[optB86b-vdW] a 6-layer stack of BN in Ab Bc Ca Bc Ca Ab stacking, sites lettered from the bottom, anions in capitals (remark: not checked against measurements): vdW gap d_vdW between layers 1 and 2 from the bottom (atomic plane to atomic plane) = 3.258 Å, vdW gap d_vdW between layers 2 and 3 from the bottom (atomic plane to atomic plane) = 3.249 Å, vdW gap d_vdW between layers 3 and 4 from the bottom (atomic plane to atomic plane) = 3.245 Å, vdW gap d_vdW between layers 4 and 5 from the bottom (atomic plane to atomic plane) = 3.247 Å, vdW gap d_vdW between layers 5 and 6 from the bottom (atomic plane to atomic plane) = 3.258 Å